At the DFT-PBEsol level, Co1 Ru1(110) surface (P4/mmm) (film thickness 3.6 Å) shows an average nearest-neighbour interatomic distance of 2.386 angstrom, a film thickness t from the outermost nuclear positions of 1.690 angstrom and a shortest interatomic contact of 2.363 angstrom.
According to DFT-PBE, layered perovskite Sr2VO4(001) surface (film thickness 19.1 Å) has a WF of 1.89 eV.
According to DFT-PBE, Pb1 Se2 Sn1(11-20) surface (R-3m) (film thickness 8.7 Å) has a surface energy of 0.20 J m⁻².
According to DFT-PBEsol, MgHg2Te3 (I-4m2) has an E_form of -0.38 eV atom⁻¹.
At the DFT-PBE level, Nb1 P1(11-20) surface (P-6m2) (film thickness 8.3 Å) shows a near-Fermi-level density of states (DOS, window half-width ≈ 0.2 eV) of 0.548 states/eV per atom.
According to PBE+rVV10L, Ge2 Ni1 Pt1 (P2_1/m) (remark: doubtful: it includes the strain energy of another functional's geometry) has an E_form of -0.41 eV atom⁻¹.
At the DFT-PBEsol level, Ni substituting for Co (next to 6 Co, 1 Ge and 6 Si) in Co4GeSi3 (R3) (1 in 16) shows a ΔE_sub of 0.10 eV.
According to MACE-MPA-0 (machine-learned potential), a neutral P vacancy (site 3 of 5) in Ga6P5As (P3m1) (48-atom cell, from the pure elements) has a defect formation enthalpy ΔHf of 2.65 eV.
At the DFT (LDA) level, a Cu-on-Fe substitution (Cu_{Fe}) in a sheet of Co1 Fe1 O4 (1 of 6 replaced) shows a ΔE_sub of 3.07 eV.
At the DFT-PBEsol level, a neutral Nb-on-Ti antisite defect (Nb_{Ti}) in Hf1 N3 Nb1 Ti1 (I4mm) (30-atom host supercell) shows a near-Fermi-level density of states (DOS, window half-width ≈ 0.4 eV) of 0.352 states/eV per atom.
At the DFT-r2SCAN level, monoclinic Cu2GeS3 (Cc) shows a shortest interatomic contact of 2.209 angstrom.
At the DFT-PBE level, a 2D sheet of Hf2 S2 Se3 Te3 Zr2 shows an ionisation energy of 5.04 eV.
At the SevenNet-0 (machine-learned potential) level, neutral interstitial Cd (Cd_{i}) in ordered CdTe0.75Se0.25 (P-43m) (32 atoms per supercell, pure elements as reference) shows a defect formation enthalpy ΔHf of 0.77 eV.
At the revPBE level, a P-on-Te substitution (P_{Te}) (next to 2 Bi and 1 Sb) in a sheet of Bi1 S1 Sb1 Te2 (P doping level: 12.5%) (remark: doubtful: the moment doesn't fit the electron count, so bands are partly filled on this k-mesh) shows a M_tot per cell of 0.561 Bohr magnetons and a max. atomic spin moment ms of 0.084 Bohr magnetons.
At the optB88-vdW level, orthorhombic PdSe2 (Pbca) shows a near-Fermi-level density of states (DOS, window half-width ≈ 0.4 eV) of 0.597 states/eV per atom.
According to DFT-PBEsol, a Cu-on-Zn substitution (Cu_{Zn}) (site 2 of 3) in 6H-ZnS (P6_3mc) (1 of 18 replaced) has a unit-cell parameter a of 3.776 angstrom, a lattice parameter c of 18.58 angstrom, an average distance from the dopant site to its 4 nearest neighbors of 2.268 angstrom and a per-atom volume change ΔV/V0 of -0.775 %.
According to r2SCAN+D3(BJ), Sb substituting for S (site 2 of 4) in W3MoS8 (P-6m2) (1 in 24) has a unit-cell parameter a of 3.175 angstrom, a lattice parameter c of 25.12 angstrom, an average distance from the dopant site to its 3 nearest neighbors of 2.770 angstrom and a per-atom volume change ΔV/V0 of 1.819 %.
At the PW91 level, an Ag-on-Pt substitution (Ag_{Pt}) (next to 2 Li and 10 Pt) in Li1 Pt7 (Fm-3m) (1 of 28 replaced) shows a near-Fermi-level density of states (DOS, window half-width ≈ 0.4 eV) of 1.007 states/eV per atom.
At the DFT (LDA) level, a Ti-on-Sc substitution (Ti_{Sc}) in Al1 N3 Sc2 (Immm) (1 of 10 replaced) (remark: doubtful: it includes the strain energy of another functional's geometry) shows a ΔE_sub of 0.17 eV.
According to DFT-PBEsol, a neutral O vacancy (V_{O}) (3-fold site) in Li2 O5 Si2 (Ccc2) (36-atom host supercell) has a computed width of the largest electronic gap close to EF of 4.893 eV and a computed HOMO-LUMO gap of 4.893 eV.
According to PW91, zinc-blende Si0.5Ge0.5(110) surface (6.0-Å-thick slab passivated with hydrogen) has an ionisation energy of 4.76 eV.
According to DFT (LDA), a sheet of SiH (P-3m1) (4 layers) has a cleavage energy Ecl of 0.15 J m⁻².
At the DFT-PBE level, Al1 Ga1 P1 Sb1(11-20) surface (R3m) (film thickness 4.1 Å) shows an electron affinity χ of 3.53 eV.
At the PBE0+D3(BJ)-ATM level, a (110) thin film of Cl1 Cs1 (approximately 14 Å thick, with Br on the outermost Cl sites) shows an electron affinity χ of 0.59 eV.
According to DFT-PBE, Al1 As1 Ga1 Sb1 (Cm) (remark: doubtful) has an electron band mass of 0.04 m₀.
According to DFT-r2SCAN, the (010) surface of CsNC (Amm2) (14.4 Å film) has a surface energy of 0.16 J m⁻².
At the DFT-PBEsol level, Al substituting for Ni (next to 12 Ni) in CuNi7 (Fm-3m) (1 in 28) shows a near-Fermi-level density of states (DOS, window half-width ≈ 0.4 eV) of 1.395 states/eV per atom, an electron spin polarization in an energy window around EF of -48.58 % and a max. atomic spin moment ms of 0.518 Bohr magnetons.
At the DFT-PBEsol level, ordered Sn0.5Ge0.5N(010) surface (Ima2) (film thickness 3.8 Å) shows an ionisation energy of 5.01 eV.
At the DFT-PBE level, Ba1 Mn2 O6 Sr1 (P-6m2) (remark: not the ground state) shows a max. atomic spin moment ms of 2.807 Bohr magnetons.
At the DFT-r2SCAN level, Sc2InN3 (Immm) shows a unit-cell parameter a of 3.230 angstrom, a unit-cell parameter b of 4.558 angstrom, a lattice parameter c of 9.621 angstrom, a volumetric mass density of 5.786 g/cm3, an average nearest-neighbour interatomic distance of 2.238 angstrom and a shortest interatomic contact of 2.218 angstrom.
According to DFT-r2SCAN, As3 Ga2 In4 P3 (Cm) has a unit-cell parameter a of 18.05 angstrom, a unit-cell parameter b of 4.135 angstrom and a lattice parameter c of 8.296 angstrom.
According to DFT-r2SCAN, a neutral Cu-on-Al antisite defect (Cu_{Al}) in Al1 Cu6 Ti1 (Pmm2) (32-atom host supercell) has a near-Fermi-level density of states (DOS, window half-width ≈ 0.4 eV) of 0.451 states/eV per atom.